DFT results

With r2SCAN, we obtain for Al2CaAs2O7 (space group R32, No. 155) a wavenumber of the most intense infrared band of 703 1/cm, a band strength A of the most intense IR absorption of 2641 km/mol, a total integrated IR intensity of 7470 km/mol and a highest polar longitudinal optical phonon frequency of 1081 1/cm.
Calculations on SnCdCu2Te2Se2 (space group Fmm2, No. 42) with r2SCAN + SOC (remark: The undoped crystal's own electrons and holes change the coefficient by 10 μV/K or more up to 10¹⁹ per cm³ at 300 K, up to 10²⁰ at 600 K and up to 10²⁰ at 900 K, and the second set's often at heavier doping and lower temperature too. Those values, of which some even have their sign reversed, hang on the overlap, and on giving electrons and holes the same relaxation time. r2SCAN can close a real gap. HSE06 gives these bands a gap of 0.39 eV) yield a 300 K thermoelectric power (TEP) without doping of -18 μV K⁻¹, a 600 K thermoelectric power (TEP) without doping of -35 μV K⁻¹ and a 900 K thermoelectric power (TEP) without doping of -33 μV K⁻¹.
With r2SCAN, we obtain for Ca2Ga2SiO8H2 (space group I-42m, No. 121) (remark: signs depend on the cell's orientation) a r63^el of 0.39 pm/V and a r41^el of 0.39 pm/V.
Calculations on IrSbAs (space group P21/c) with r2SCAN + SOC (remark: The undoped crystal's own electrons and holes change the coefficient by 10 μV/K or more up to 10¹⁸ per cm³ at 900 K, and the second set's often at heavier doping and lower temperature too. Those values hang on the gap, and on giving electrons and holes the same relaxation time. r2SCAN usually makes a gap too narrow. HSE06 gives these bands a gap of 1.22 eV) yield a 600 K thermoelectric power (TEP) without doping of 253 μV K⁻¹ and a 900 K thermoelectric power (TEP) without doping of 184 μV K⁻¹.
Calculations on kuksite (Pb3Zn3TeO14P2) with r2SCAN yield a wavenumber of the most intense infrared band of 1049 1/cm, a band strength A of the most intense IR absorption of 2240 km/mol, a total integrated IR intensity of 15210 km/mol and a highest polar longitudinal optical phonon frequency of 1101 1/cm.
With r2SCAN + SOC, we obtain for n-type carriers in PtAgAsS2 (space group Cmc21, No. 36) (remark: The undoped crystal's own electrons and holes change the coefficient by 10 μV/K or more up to 10¹⁸ per cm³ at 300 K, up to 10¹⁹ at 600 K and up to 10²⁰ at 900 K, and the second set's often at heavier doping and lower temperature too. Those values hang on the gap, and on giving electrons and holes the same relaxation time. r2SCAN usually makes a gap too narrow. HSE06 gives these bands a gap of 0.69 eV) a S at carrier concentration 1e+18 cm⁻³ and T = 300 K of -402 μV K⁻¹, a S at carrier concentration 1e+19 cm⁻³ and T = 300 K of -250 μV K⁻¹, a S at carrier concentration 1e+20 cm⁻³ and T = 300 K of -119 μV K⁻¹ and a S at carrier concentration 1e+21 cm⁻³ and T = 300 K of -53 μV K⁻¹.
Calculations on Ba2Si3O8 (space group P21, No. 4) with r2SCAN yield a maximum e_33 over all directions of 0.05 C/m², a max. longitudinal piezo coefficient d of 0.8 pC/N, a max. shear d coefficient of 1.5 pC/N, an absolute hydrostatic piezoelectric constant d_h of 0.5 pC/N, a longitudinal g_max of 10.1 mV m/N and a maximum k_t² of 0.0 %.
With HSE06, we obtain for Ni(VO)2(PO4)2·4H2O (space group I4/m, No. 87) a high-frequency dielectric constant ε_∞ of 2.82, a refractive index (RI) of 1.68, a birefringence Δn of 0.004, a reflectance R (hν < E_g) of 0.064 and an α_el of 23.3 Å³ per formula unit.
Calculations on B2O3-II (for T = 300 K) with r2SCAN yield a median phonon mean free path for heat conduction of 160 nm, a v_median of heat-carrying phonons of 6.6 km/s and a median lifetime of heat-carrying phonons of 21 ps.
With r2SCAN, we obtain for SnSb3P4O16 (space group Pm, No. 6) (remark: has imaginary modes; may be too low, without LO-TO splitting) a phonon cutoff frequency of 1149 1/cm.
With HSE06 + SOC, we obtain for p-type transport in Bi4Si3O12 (space group I-43d, No. 220) a S at carrier concentration 1e+18 cm⁻³ and T = 300 K of 603 μV K⁻¹, a S at carrier concentration 1e+19 cm⁻³ and T = 300 K of 405 μV K⁻¹, a S at carrier concentration 1e+20 cm⁻³ and T = 300 K of 214 μV K⁻¹ and a S at carrier concentration 1e+21 cm⁻³ and T = 300 K of 69 μV K⁻¹.
Calculations on ordered Sr0.2Ca0.8S (space group C2/m, No. 12) with r2SCAN yield a per-axis rms displacement of Sr atoms from equilibrium at 298 K of 0.085 angstrom, a per-axis rms displacement of Ca atoms from equilibrium at 298 K of 0.090 angstrom and a per-axis rms displacement of S atoms from equilibrium at 298 K of 0.087 angstrom.